First-principles data

Compound; Symmetry; Theory; Result; experiment
NbMoSb; I4/mmm; r2SCAN meta-GGA; "density 8.67 g/cm³; energy above competing phases 153 meV/atom; cohesive energy 4.95 eV/atom; states at Fermi level 0.56 per eV per atom"; -
MgBe2B2 (magnesium beryllium boride); #164; r2SCAN meta-GGA; "density 2.02 g/cm³; cohesive energy 3.85 eV/atom; states at Fermi level 0.305 per eV per atom"; -
zinc-blende MgSe; F-43m; r2SCAN+rVV10; "density 3.30 g/cm³; energy above competing phases 19 meV/atom; cohesive energy 3.71 eV/atom"; "MgSe (phase not stated): cohesive energy 662 kJ/mol, or 3.43 eV per atom (heats of formation); MgSe (rock salt, Fm-3m): density 4.21 g/cm³"
NaBi2H2I; #164; r2SCAN meta-GGA; "density 5.53 g/cm³; energy above competing phases 396 meV/atom; cohesive energy 2.03 eV/atom; states at Fermi level 0.02 per eV per atom"; -
YRhH4 (yttrium rhodium hydride); #63; GGA-PBEsol; "density 6.12 g/cm³; states at Fermi level 0.24 per eV per atom"; -
NiBi2Se; R-3m; r2SCAN meta-GGA; "density 9.26 g/cm³; energy above competing phases 58 meV/atom; cohesive energy 3.08 eV/atom; states at Fermi level 0.34 per eV per atom"; -
BaZnB2O5; #5; r2SCAN meta-GGA; "density 4.27 g/cm³; energy above competing phases 3 meV/atom; cohesive energy 5.96 eV/atom"; -
PbBiO2Br; Amm2; r2SCAN meta-GGA; "density 7.68 g/cm³; energy above competing phases 59 meV/atom"; -
Zr3NiIr2Bi3 intermetallic; #44; r2SCAN meta-GGA; "density 11.38 g/cm³; cohesive energy 5.38 eV/atom; states at Fermi level 0.466 per eV per atom"; -
Ta2Be3B (tantalum beryllium boride); #25; r2SCAN meta-GGA; "density 10.51 g/cm³; energy above competing phases 42 meV/atom; cohesive energy 6.04 eV/atom; states at Fermi level 0.25 per eV per atom"; -
NaAuS2 (sodium gold sulfide); #38; r2SCAN meta-GGA; "density 5.08 g/cm³; energy above competing phases 67 meV/atom; cohesive energy 3.16 eV/atom"; -
CoSn intermetallic; #191; r2SCAN meta-GGA; density 8.85 g/cm³; -
PdBeSi (palladium beryllium silicide); #216; r2SCAN meta-GGA; "density 5.61 g/cm³; cohesive energy 4.39 eV/atom; states at Fermi level 0.354 per eV per atom"; -
Rb2PtP2 (rubidium platinum phosphide); #63; r2SCAN+rVV10; "density 5.04 g/cm³; energy above competing phases -6 meV/atom; cohesive energy 3.60 eV/atom"; -
Li2Ti3ReSi3; Amm2; r2SCAN meta-GGA; "density 5.49 g/cm³; energy above competing phases 147 meV/atom; cohesive energy 4.78 eV/atom; states at Fermi level 0.53 per eV per atom"; -
Ti2FeC (titanium iron carbide); #107; GGA-PBE; "density 5.66 g/cm³; energy above competing phases 64 meV/atom; cohesive energy 6.41 eV/atom; states at Fermi level 0.14 per eV per atom"; -
MgZrSe2 (magnesium zirconium selenide); #194; r2SCAN meta-GGA; "density 5.60 g/cm³; cohesive energy 4.55 eV/atom"; -
BaPtSnO4 (barium platinum tin oxide); #62; r2SCAN meta-GGA; "density 7.38 g/cm³; energy above competing phases 93 meV/atom; cohesive energy 5.01 eV/atom"; -
Rb3TaO4; I-42m; r2SCAN meta-GGA; "density 4.55 g/cm³; energy above competing phases 40 meV/atom"; -
bertrandite Be4Si2O7(OH)2; -; r2SCAN+rVV10; "density 2.66 g/cm³; energy above competing phases -5 meV/atom; cohesive energy 5.97 eV/atom"; density 2.6 g/cm³ (bertrandite, 298 K)
MoCoP2 (molybdenum cobalt phosphide); #194; GGA-PBEsol; "density 7.03 g/cm³; states at Fermi level 0.46 per eV per atom"; -
BaCu2O2 (barium copper oxide); #141; r2SCAN meta-GGA; "density 5.98 g/cm³; energy above competing phases -4 meV/atom; cohesive energy 4.60 eV/atom"; -
BaYInTe3 (barium yttrium indium telluride); #12; GGA-PBE; "density 5.40 g/cm³; energy above competing phases 38 meV/atom; cohesive energy 3.85 eV/atom"; -
lithium tungstate; #13; r2SCAN meta-GGA; "density 5.90 g/cm³; energy above competing phases 78 meV/atom; cohesive energy 5.56 eV/atom"; -